Calculated properties

* rock-salt scandium arsenide (space group Fm$\bar{3}$m), crystal structure from r2SCAN: LAK ballistic-limit conductance per cross-sectional area, current crossing the (001) plane 0.128 ×10¹⁵ S/m², ballistic-limit conductance per cross-sectional area, current crossing the (110) plane 0.131 ×10¹⁵ S/m², ballistic-limit conductance per cross-sectional area, current crossing the (111) plane 0.133 ×10¹⁵ S/m²
* Ba2Bi3 (space group Immm), r2SCAN structure, axes a < b < c: r2SCAN+SOC (remark: without dispersion, so weakly bound layers or chains may lie too far apart) ballistic-limit conductance per cross-sectional area, current crossing the (111) plane 0.254 ×10¹⁵ S/m²
* LaOsGe3 (space group I4mm), r2SCAN structure: GGA-PBEsol ballistic-limit conductance per cross-sectional area, current crossing the (001) plane 0.469 ×10¹⁵ S/m², ballistic-limit conductance per cross-sectional area, current crossing the (100) plane 0.319 ×10¹⁵ S/m², ballistic-limit conductance per cross-sectional area, current crossing the (110) plane 0.311 ×10¹⁵ S/m², ballistic-limit conductance per cross-sectional area, current crossing the (101) plane 0.356 ×10¹⁵ S/m², ballistic-limit conductance per cross-sectional area, current crossing the (111) plane 0.333 ×10¹⁵ S/m²
* La$_{3}$Sn$_{4}$ (space group Cmcm), r2SCAN-relaxed structure, a < b < c: GGA-PBEsol ballistic-limit conductance per cross-sectional area, current crossing the (111) plane 0.214 ×10¹⁵ S/m²
* CrB-type vanadium monoboride (space group Cmcm): HSE06 hybrid DFT (remark: not checked against measurements) ballistic-limit conductance per cross-sectional area, current crossing the (001) plane 0.564 ×10¹⁵ S/m², ballistic-limit conductance per cross-sectional area, current crossing the (100) plane 0.432 ×10¹⁵ S/m², ballistic-limit conductance per cross-sectional area, current crossing the (010) plane 0.547 ×10¹⁵ S/m², ballistic-limit conductance per cross-sectional area, current crossing the (110) plane 0.448 ×10¹⁵ S/m², ballistic-limit conductance per cross-sectional area, current crossing the (101) plane 0.504 ×10¹⁵ S/m², ballistic-limit conductance per cross-sectional area, current crossing the (011) plane 0.564 ×10¹⁵ S/m²
* YPb$_{3}$ (space group Pm$\bar{3}$m), crystal structure from r2SCAN: r2SCAN meta-GGA ballistic-limit conductance per cross-sectional area, current crossing the (001) plane 0.757 ×10¹⁵ S/m², ballistic-limit conductance per cross-sectional area, current crossing the (110) plane 0.733 ×10¹⁵ S/m², ballistic-limit conductance per cross-sectional area, current crossing the (111) plane 0.733 ×10¹⁵ S/m²
* C36 NbZn$_{2}$, crystal structure from r2SCAN: HSE06 hybrid DFT ballistic-limit conductance per cross-sectional area, current crossing the (0001) plane 0.270 ×10¹⁵ S/m², ballistic-limit conductance per cross-sectional area, current crossing the (10$\bar{1}$0) plane 0.252 ×10¹⁵ S/m², ballistic-limit conductance per cross-sectional area, current crossing the (11$\bar{2}$0) plane 0.257 ×10¹⁵ S/m², ballistic-limit conductance per cross-sectional area, current crossing the (10$\bar{1}$1) plane 0.253 ×10¹⁵ S/m²
* LiLaSn2 (space group Cmcm), r2SCAN structure, axes c < a < b: HSE06 hybrid DFT ballistic-limit conductance per cross-sectional area, current crossing the (001) plane 0.273 ×10¹⁵ S/m², ballistic-limit conductance per cross-sectional area, current crossing the (100) plane 0.281 ×10¹⁵ S/m², ballistic-limit conductance per cross-sectional area, current crossing the (010) plane 0.121 ×10¹⁵ S/m², ballistic-limit conductance per cross-sectional area, current crossing the (110) plane 0.276 ×10¹⁵ S/m², ballistic-limit conductance per cross-sectional area, current crossing the (101) plane 0.257 ×10¹⁵ S/m², ballistic-limit conductance per cross-sectional area, current crossing the (011) plane 0.268 ×10¹⁵ S/m²
* NaPt$_{3}$O$_{4}$ (space group Pm$\bar{3}$n), crystal structure from r2SCAN: r2SCAN+SOC ballistic-limit conductance per cross-sectional area, current crossing the (001) plane 0.244 ×10¹⁵ S/m², ballistic-limit conductance per cross-sectional area, current crossing the (110) plane 0.314 ×10¹⁵ S/m², ballistic-limit conductance per cross-sectional area, current crossing the (111) plane 0.359 ×10¹⁵ S/m²
* C14 ReBe$_{2}$: RPBE (remark: not checked against measurements) ballistic-limit conductance per cross-sectional area, current crossing the (0001) plane 0.862 ×10¹⁵ S/m², ballistic-limit conductance per cross-sectional area, current crossing the (10$\bar{1}$0) plane 0.698 ×10¹⁵ S/m², ballistic-limit conductance per cross-sectional area, current crossing the (11$\bar{2}$0) plane 0.698 ×10¹⁵ S/m², ballistic-limit conductance per cross-sectional area, current crossing the (10$\bar{1}$1) plane 0.754 ×10¹⁵ S/m², ballistic conductance per area, mean over all planes 0.773 ×10¹⁵ S/m²
* Au$_{2}$Ga (space group Cmc2$_{1}$), at the r2SCAN equilibrium geometry, lattice constants ordered a < c < b: r2SCAN meta-GGA ballistic-limit conductance per cross-sectional area, current crossing the (111) plane 0.311 ×10¹⁵ S/m²
* B2 IrAl (space group Pm$\bar{3}$m): LAK (remark: not checked against measurements) ballistic-limit conductance per cross-sectional area, current crossing the (001) plane 0.292 ×10¹⁵ S/m², ballistic-limit conductance per cross-sectional area, current crossing the (110) plane 0.282 ×10¹⁵ S/m², ballistic-limit conductance per cross-sectional area, current crossing the (111) plane 0.282 ×10¹⁵ S/m², ballistic conductance per area, mean over all planes 0.283 ×10¹⁵ S/m²
* B82-Zr$_{2}$Al, crystal structure from r2SCAN: r2SCAN meta-GGA ballistic-limit conductance per cross-sectional area, current crossing the (0001) plane 0.705 ×10¹⁵ S/m², ballistic-limit conductance per cross-sectional area, current crossing the (10$\bar{1}$0) plane 0.515 ×10¹⁵ S/m², ballistic-limit conductance per cross-sectional area, current crossing the (11$\bar{2}$0) plane 0.518 ×10¹⁵ S/m², ballistic-limit conductance per cross-sectional area, current crossing the (10$\bar{1}$1) plane 0.600 ×10¹⁵ S/m²
* Ca$_{3}$Pd (space group Pnma), at the r2SCAN equilibrium geometry, lattice constants ordered c < a < b: r2SCAN+SOC ballistic-limit conductance per cross-sectional area, current crossing the (111) plane 0.271 ×10¹⁵ S/m²
* Ca$_{2}$Hg (space group Pnma), at the r2SCAN equilibrium geometry, lattice constants ordered b < a < c: r2SCAN+SOC ballistic-limit conductance per cross-sectional area, current crossing the (001) plane 0.180 ×10¹⁵ S/m², ballistic-limit conductance per cross-sectional area, current crossing the (100) plane 0.197 ×10¹⁵ S/m², ballistic-limit conductance per cross-sectional area, current crossing the (010) plane 0.382 ×10¹⁵ S/m², ballistic-limit conductance per cross-sectional area, current crossing the (110) plane 0.353 ×10¹⁵ S/m², ballistic-limit conductance per cross-sectional area, current crossing the (101) plane 0.199 ×10¹⁵ S/m², ballistic-limit conductance per cross-sectional area, current crossing the (011) plane 0.355 ×10¹⁵ S/m²
* YCuSb2 (space group P4/nmm), r2SCAN structure: r2SCAN+SOC ballistic-limit conductance per cross-sectional area, current crossing the (001) plane 0.173 ×10¹⁵ S/m², ballistic-limit conductance per cross-sectional area, current crossing the (100) plane 0.464 ×10¹⁵ S/m², ballistic-limit conductance per cross-sectional area, current crossing the (110) plane 0.407 ×10¹⁵ S/m², ballistic-limit conductance per cross-sectional area, current crossing the (101) plane 0.432 ×10¹⁵ S/m², ballistic-limit conductance per cross-sectional area, current crossing the (111) plane 0.394 ×10¹⁵ S/m²
* Na$_{3}$AgIn$_{2}$ (space group Fd$\bar{3}$m), crystal structure from r2SCAN: r2SCAN+SOC ballistic-limit conductance per cross-sectional area, current crossing the (001) plane 0.219 ×10¹⁵ S/m², ballistic-limit conductance per cross-sectional area, current crossing the (110) plane 0.219 ×10¹⁵ S/m², ballistic-limit conductance per cross-sectional area, current crossing the (111) plane 0.212 ×10¹⁵ S/m²
* YRh$_{2}$Si$_{2}$ (space group I4/mmm): r2SCAN meta-GGA (remark: not checked against measurements) ballistic-limit conductance per cross-sectional area, current crossing the (001) plane 0.586 ×10¹⁵ S/m², ballistic-limit conductance per cross-sectional area, current crossing the (100) plane 0.423 ×10¹⁵ S/m², ballistic-limit conductance per cross-sectional area, current crossing the (110) plane 0.412 ×10¹⁵ S/m², ballistic-limit conductance per cross-sectional area, current crossing the (101) plane 0.446 ×10¹⁵ S/m², ballistic-limit conductance per cross-sectional area, current crossing the (111) plane 0.435 ×10¹⁵ S/m², ballistic conductance per area, mean over all planes 0.480 ×10¹⁵ S/m²
* Lu$_{3}$Ni$_{6}$Si$_{2}$ (space group Im$\bar{3}$m), crystal structure from r2SCAN: r2SCAN meta-GGA ballistic-limit conductance per cross-sectional area, current crossing the (001) plane 0.146 ×10¹⁵ S/m², ballistic-limit conductance per cross-sectional area, current crossing the (110) plane 0.147 ×10¹⁵ S/m², ballistic-limit conductance per cross-sectional area, current crossing the (111) plane 0.149 ×10¹⁵ S/m²
* CuAuSn (space group I4/mmm), crystal structure from r2SCAN: r2SCAN+SOC ballistic-limit conductance per cross-sectional area, current crossing the (001) plane 0.504 ×10¹⁵ S/m², ballistic-limit conductance per cross-sectional area, current crossing the (100) plane 0.741 ×10¹⁵ S/m², ballistic-limit conductance per cross-sectional area, current crossing the (110) plane 0.719 ×10¹⁵ S/m², ballistic-limit conductance per cross-sectional area, current crossing the (101) plane 0.740 ×10¹⁵ S/m², ballistic-limit conductance per cross-sectional area, current crossing the (111) plane 0.719 ×10¹⁵ S/m²
* β-nickel monoaluminide: r2SCAN meta-GGA (remark: not checked against measurements) ballistic-limit conductance per cross-sectional area, current crossing the (001) plane 0.984 ×10¹⁵ S/m², ballistic-limit conductance per cross-sectional area, current crossing the (110) plane 1.03 ×10¹⁵ S/m², ballistic-limit conductance per cross-sectional area, current crossing the (111) plane 1.08 ×10¹⁵ S/m², ballistic conductance per area, mean over all planes 1.03 ×10¹⁵ S/m²
* LaPtGa (space group Pnma), at the r2SCAN equilibrium geometry, lattice constants ordered b < a < c: r2SCAN+SOC ballistic-limit conductance per cross-sectional area, current crossing the (111) plane 0.305 ×10¹⁵ S/m²
* La$_{6}$Pd$_{13}$Zn$_{4}$ (space group Im$\bar{3}$m), crystal structure from r2SCAN: LAK ballistic-limit conductance per cross-sectional area, current crossing the (001) plane 0.283 ×10¹⁵ S/m², ballistic-limit conductance per cross-sectional area, current crossing the (110) plane 0.286 ×10¹⁵ S/m², ballistic-limit conductance per cross-sectional area, current crossing the (111) plane 0.287 ×10¹⁵ S/m²
* Sr$_{3}$In$_{11}$ (space group Immm), r2SCAN-relaxed structure, a < b < c: r2SCAN+SOC ballistic-limit conductance per cross-sectional area, current crossing the (001) plane 0.339 ×10¹⁵ S/m², ballistic-limit conductance per cross-sectional area, current crossing the (100) plane 0.366 ×10¹⁵ S/m², ballistic-limit conductance per cross-sectional area, current crossing the (010) plane 0.301 ×10¹⁵ S/m², ballistic-limit conductance per cross-sectional area, current crossing the (110) plane 0.359 ×10¹⁵ S/m², ballistic-limit conductance per cross-sectional area, current crossing the (101) plane 0.361 ×10¹⁵ S/m², ballistic-limit conductance per cross-sectional area, current crossing the (011) plane 0.329 ×10¹⁵ S/m²
* LaPdSb2 (space group P4/nmm), r2SCAN structure: r2SCAN meta-GGA (remark: without dispersion, so weakly bound layers or chains may lie too far apart) ballistic-limit conductance per cross-sectional area, current crossing the (001) plane 0.202 ×10¹⁵ S/m², ballistic-limit conductance per cross-sectional area, current crossing the (100) plane 0.508 ×10¹⁵ S/m², ballistic-limit conductance per cross-sectional area, current crossing the (110) plane 0.491 ×10¹⁵ S/m², ballistic-limit conductance per cross-sectional area, current crossing the (101) plane 0.472 ×10¹⁵ S/m², ballistic-limit conductance per cross-sectional area, current crossing the (111) plane 0.471 ×10¹⁵ S/m²
* Li$_{2}$La$_{2}$Ge$_{3}$ (space group Cmcm), at the r2SCAN equilibrium geometry, lattice constants ordered a < c < b: r2SCAN meta-GGA ballistic-limit conductance per cross-sectional area, current crossing the (111) plane 0.115 ×10¹⁵ S/m²
* LuRuGe (space group Pnma), r2SCAN structure, axes b < a < c: GGA-PBEsol ballistic-limit conductance per cross-sectional area, current crossing the (001) plane 0.490 ×10¹⁵ S/m², ballistic-limit conductance per cross-sectional area, current crossing the (100) plane 0.346 ×10¹⁵ S/m², ballistic-limit conductance per cross-sectional area, current crossing the (010) plane 0.628 ×10¹⁵ S/m², ballistic-limit conductance per cross-sectional area, current crossing the (110) plane 0.568 ×10¹⁵ S/m², ballistic-limit conductance per cross-sectional area, current crossing the (101) plane 0.434 ×10¹⁵ S/m², ballistic-limit conductance per cross-sectional area, current crossing the (011) plane 0.605 ×10¹⁵ S/m²
* WCoB (space group Pnma), at the r2SCAN equilibrium geometry, lattice constants ordered b < a < c: GGA-PBEsol ballistic-limit conductance per cross-sectional area, current crossing the (001) plane 0.158 ×10¹⁵ S/m², ballistic-limit conductance per cross-sectional area, current crossing the (100) plane 0.169 ×10¹⁵ S/m², ballistic-limit conductance per cross-sectional area, current crossing the (010) plane 0.237 ×10¹⁵ S/m², ballistic-limit conductance per cross-sectional area, current crossing the (110) plane 0.222 ×10¹⁵ S/m², ballistic-limit conductance per cross-sectional area, current crossing the (101) plane 0.170 ×10¹⁵ S/m², ballistic-limit conductance per cross-sectional area, current crossing the (011) plane 0.231 ×10¹⁵ S/m²
* LaMgCu$_{2}$ (space group P6$_{3}$/mmc), crystal structure from r2SCAN: r2SCAN meta-GGA ballistic-limit conductance per cross-sectional area, current crossing the (0001) plane 0.372 ×10¹⁵ S/m², ballistic-limit conductance per cross-sectional area, current crossing the (10$\bar{1}$0) plane 0.651 ×10¹⁵ S/m², ballistic-limit conductance per cross-sectional area, current crossing the (11$\bar{2}$0) plane 0.654 ×10¹⁵ S/m², ballistic-limit conductance per cross-sectional area, current crossing the (10$\bar{1}$1) plane 0.625 ×10¹⁵ S/m²
* La$_{2}$Al$_{3}$Ge$_{4}$ (space group Cmce), at the r2SCAN equilibrium geometry, lattice constants ordered a < c < b: r2SCAN meta-GGA ballistic-limit conductance per cross-sectional area, current crossing the (001) plane 0.226 ×10¹⁵ S/m², ballistic-limit conductance per cross-sectional area, current crossing the (100) plane 0.341 ×10¹⁵ S/m², ballistic-limit conductance per cross-sectional area, current crossing the (010) plane 0.169 ×10¹⁵ S/m², ballistic-limit conductance per cross-sectional area, current crossing the (110) plane 0.329 ×10¹⁵ S/m², ballistic-limit conductance per cross-sectional area, current crossing the (101) plane 0.324 ×10¹⁵ S/m², ballistic-limit conductance per cross-sectional area, current crossing the (011) plane 0.210 ×10¹⁵ S/m²
* La$_{2}$CuGe$_{6}$ (space group Amm2), at the r2SCAN equilibrium geometry, lattice constants ordered b < a < c: GGA-PBEsol ballistic-limit conductance per cross-sectional area, current crossing the (001) plane 0.182 ×10¹⁵ S/m², ballistic-limit conductance per cross-sectional area, current crossing the (100) plane 0.334 ×10¹⁵ S/m², ballistic-limit conductance per cross-sectional area, current crossing the (010) plane 0.361 ×10¹⁵ S/m², ballistic-limit conductance per cross-sectional area, current crossing the (110) plane 0.329 ×10¹⁵ S/m², ballistic-limit conductance per cross-sectional area, current crossing the (101) plane 0.331 ×10¹⁵ S/m², ballistic-limit conductance per cross-sectional area, current crossing the (011) plane 0.357 ×10¹⁵ S/m²
* Lu$_{2}$Ni$_{2}$In (space group P4/mbm), crystal structure from r2SCAN: HSE06 hybrid DFT ballistic-limit conductance per cross-sectional area, current crossing the (001) plane 0.437 ×10¹⁵ S/m², ballistic-limit conductance per cross-sectional area, current crossing the (100) plane 0.304 ×10¹⁵ S/m², ballistic-limit conductance per cross-sectional area, current crossing the (110) plane 0.304 ×10¹⁵ S/m², ballistic-limit conductance per cross-sectional area, current crossing the (101) plane 0.440 ×10¹⁵ S/m², ballistic-limit conductance per cross-sectional area, current crossing the (111) plane 0.435 ×10¹⁵ S/m²